A surface Co atom (bonded to H and 7 Si; 0.6 Å below the adsorbate-free surface's top heavy atom) beside reacted SiH3(NiPr2) (split into C6H16NSi (on Co and Si) and H (on Co and Si)) on uncovered (111) face of CoSi2 with a terminal silicon–cobalt–silicon trilayer (coverage 0.91 per nm²) was studied in RPBE ΔSCF on r2SCAN+rVV10 geometries (remark: its lab check passed, but had no case like this; its calibration, in a metal, may not carry over; other products may be lower), where its Fermi-referenced Co 2p3/2 XPS binding energy calibrated to a single measured peak equals 778.53 eV.